Calculated properties

Calculations on an In atom (neighbours O at 2.07, 2.12, 2.16 and 2.28 Å; H at 1.92 Å; nearest metal Ga at 3.11 Å; 1.92 Å from the defect) at an O vacancy holding one H (charge +1; as H on metal; the missing O was bonded to 2 In and 2 Zn; nearest metals In at 1.9 Å, In at 2.4 Å, Zn at 2.8 Å, Zn at 2.8 Å and Zn at 3.0 Å) in amorphous InGaZnO4 (cooled at 270 K/ps) with LAK on r2SCAN geometries (remark: such values missed their lab check, which had only other elements; a learned potential made the glass) yield a C_Q(¹¹⁵In) of 244 MHz and a quadrupole asymmetry parameter η of 0.38.